Computed values

Formula  Symmetry  Case  Theory  Result
Na3BSe2S  Cc, monoclinic  -  r²SCAN+D3(BJ)  me* 1.45 m_e
W2Zr2C3  R3m, rhombohedral  -  DFT-PBEsol  density of states within about 0.4 eV of the Fermi energy 0.382 states/eV per atom
RuTiBa2O6  P4/mmm, tetragonal  H on the O site (next to 1 Ru and 1 Ti), 16.7% H doping  r²SCAN+rVV10  density of states within about 0.4 eV of the Fermi energy 0.184 states/eV per atom; spin polarization near the Fermi level -44.34 %; net μ_spin per cell 1.026 μ_B; maximum local spin moment 0.752 μ_B
Cu3Se2  P-421m  (100) surface, 9.4 Å film  DFT-PBEsol  surface energy σ 1.15 J/m²
ordered Hf0.5Zr0.5N  P-3m1, trigonal  neutral Hf-site vacancy (site 2 of 2), 36-atom supercell, elemental reference states  MACE-MPA-0 (machine-learned potential)  formation energy E_f 1.91 eV
MoW2S5Se  Cm, monoclinic  atomically thin sheet, 1 monolayer  DFT (LDA)  calculated minimum direct energy gap 1.737 eV
Si3CGe2  Cm, monoclinic  As on the Ge site (site 4 of 4), 12.5% As doping  DFT-PBEsol  density of states within about 0.4 eV of the Fermi energy 0.142 states/eV per atom
TiSTe  P3m1  -  PBE+D3(BJ)  E_form -1.08 eV/atom